{"formula": "perovskite SrTiO3 with 1 La_Sr and 1 Li_Sr substitutions in 8 formula units", "case": "lowest arrangement found, stress-free, space group Amm2", "xc": "DD-PBE0 on r2SCAN+rVV10 geometries", "remark": "not checked against measurements", "theoretical bandgap [eV]": 3.7}
{"formula": "isolated Mo adatom on an unsupported hBN monolayer", "xc": "HSE", "remark": "such values missed their lab check", "trap level E_t − E_v (+1/0) [eV]": 1.49, "position of the +1/0 defect transition level relative to E_vac [eV]": -5.08}
{"formula": "O_i in a-InGaZnO4", "case": "at a site where it rests at charge 0 as a peroxide ion, with O bonded to In at 2.22 Å, and O bonded to Ga at 1.92 Å, Ga at 2.08 Å, In at 2.39 Å", "xc": "DD-PBE0", "remark": "a learned potential made the glass; not checked against measurements, and a related check on crystals missed; one site in one model; includes a lasting rearrangement of the glass", "trap depth E_c − E_t (0/-2) [eV]": 1.61, "trap level E_t − E_v (0/-2) [eV]": 1.99}
{"formula": "SrTiO3 in its perovskite form", "case": "film orientation: (111), biaxial strain: -3%, SG: C2/m, axes: pseudocubic, a ≤ b ≤ c", "xc": "GGA-PBEsol", "remark": "the same calculation in PBEsol on the r2SCAN+rVV10 structure missed its lab check", "ion-clamped dielectric constant in the a direction": 6.25, "ε_∞ (E ∥ b)": 6.36, "ε_∞ (E ∥ c)": 6.36}
{"formula": "hydroxylated monoclinic ZrO2(-111), with 4.5 bridging OH per nm², carrying the product of Mo(CO)6 → Mo(CO)5* + CO", "case": "reaction Mo(CO)5* + H2 → Mo(CO)5(H2) (which leaves the surface), 10 Pa gas pressure, 1.33 nm² cell", "xc": "transition-state theory on HSE06-D3(BJ)//r2SCAN+rVV10", "remark": "not checked against measurements", "log10 of the net rate per site in s⁻¹ at 150 °C, ignoring competing reactions": -7.6, "log10 of the net rate per site in s⁻¹ at 250 °C, ignoring competing reactions": -5.3, "log10 of the net rate per site in s⁻¹ at 350 °C, ignoring competing reactions": -3.9, "log10 of the net rate per site in s⁻¹ at 450 °C, ignoring competing reactions": -2.9}
{"formula": "O vacancy with added 2 F near the interface of orthorhombic Hf0.5Zr0.5O2(100) on amorphous SiO2", "case": "in o-Hf0.5Zr0.5O2, 0.7 Å away from interface 1", "xc": "r²SCAN", "remark": "one site in one model; not checked against measurements", "E_bind(2 F) referenced to free atoms, positive for binding, q = 0 for both initial and final states [eV]": 12.02, "binding energy (positive if bound) relative to 2 free F atoms (Fermi level at the VBM of orthorhombic Hf0.5Zr0.5O2) [eV]": 4.33, "binding energy (positive if bound) relative to 2 free F atoms (Fermi level at mid-gap of orthorhombic Hf0.5Zr0.5O2) [eV]": 8.78, "binding energy (positive if bound) relative to 2 free F atoms (Fermi level at the CBM of orthorhombic Hf0.5Zr0.5O2) [eV]": 12.02}
{"formula": "splitting of chemisorbed SiF3 into adsorbed SiF2 and a fluorine adatom on Si-terminated NbSi2(10-12)", "xc": "RPBE//rev-vdW-DF2", "remark": "not checked against measurements", "reaction energy with each species adsorbed separately [eV]": 0.35}
{"formula": "WRh3", "sg": "P63/mmc, #194", "xc": "TASK", "remark": "not checked against measurements", "resistivity–mean free path product for transport along a, constant-λ approximation [×10⁻¹⁶ Ω m²]": 11.6, "product of bulk resistivity and electron mean free path for current along c, with constant mean free path [×10⁻¹⁶ Ω m²]": 8.17, "direction-averaged ρ₀λ product (constant mean free path approximation) [×10⁻¹⁶ Ω m²]": 10.2}
{"formula": "amorphous In-Ga-Zn oxide (In:Ga:Zn = 1:3:2)", "case": "O atom (bonded to 2 Ga and 1 Zn; 3.63 Å from the defect) at an O vacancy (charge 0; the missing O was bonded to 1 In and 2 Ga; nearest metals Ga at 1.5 Å, Ga at 1.6 Å, In at 2.7 Å, Zn at 3.3 Å and In at 3.5 Å)", "xc": "HSE06 on r2SCAN geometries", "remark": "such values missed their lab check; a learned potential made the glass", "¹⁷O quadrupolar coupling constant C_Q [MHz]": 5.48}
{"formula": "hydroxyl-covered (0001) face of alpha-Al2O3 bearing 15.3 bridged OH groups per square nanometre", "case": "I atom (bonded to Si; accepting 2 H bonds from O; one of 2 alike) of intact adsorbed SiH2I2, adsorbed at an areal density of 0.73/nm²", "xc": "HSE06 ΔSCF on r2SCAN+rVV10 geometries", "remark": "not checked against measurements", "ΔE_B(I 3d5/2) relative to Si-bonded I in SiH2I2 gas [eV]": -3.40}
{"formula": "a 3-atom Ir cluster on monolayer MoS2", "case": "unreacted with the surface", "xc": "GGA-PBEsol", "remark": "the same calculation in r2SCAN+rVV10 missed its lab check; rests on an intact structure that is metastable against reacting with the surface", "energy of the heaped or upright form less the flat-lying form [eV]": 0.11}
{"formula": "gas-phase dissociative electron capture by [SiF4(thf)] producing F⁻ and neutral [SiF3(thf)]", "case": "thf: tetrahydrofuran", "xc": "B2GP-PLYP-D3(BJ)//ωB97X-D3(BJ)", "remark": "not checked against measurements", "reaction threshold energy from thermochemistry at 0 K [eV]": 3.46}